Within ωB97M-V//ωB97X-D3(BJ), the gas-phase silylation Pt(CH3)2(1,5-C8H12) + SiHCl3 → Pt(SiCl3)(CH3)(1,5-C8H12) + CH4 (cod: 1,5-cyclooctadiene) (remark: not checked against measurements) is found to have an enthalpy change at 298 K from the separated reactants to the singlet activated complex of step 2 of 2 of 28.0 kJ mol⁻¹. Within PW6B95-D3(BJ)//ωB97X-D3(BJ), the gas-phase abstraction MoHCp(CO)3 + Cl → MoCp(CO)3 + HCl (remark: the same calculation in ωB97M-V missed its lab check on transition metals' reaction enthalpies) is found to have a ΔrH(298 K) of -147.4 kJ mol⁻¹.